Simulation summary

r2SCAN+rVV10 predicts that the etch step (*CH2)SiF3 + HF(g) + H2O(g) → *CH3 + H2O(g) + SiF4(g) (HF breaking the last Si-C back bond, with H2O as the proton's relay) on α-cristobalite SiO₂(101) surface with 4.9 single silanols/nm² (1.63 nm² cell) has a lower limit for the imaginary reaction-coordinate frequency of the activated complex of 388 cm^-1.
r2SCAN+rVV10 gives an O atom (bonded to C, and to Hf of the surface; O-C 1.19 Å, O-surface Hf 2.32 Å) of intact adsorbed CoCp(CO)2 on clean (1̄11) face of HfO₂ in the monoclinic phase (coverage 0.76 per nm²) a vertical distance above the highest heavy atom of the adsorbate-free surface of 0.8 Å.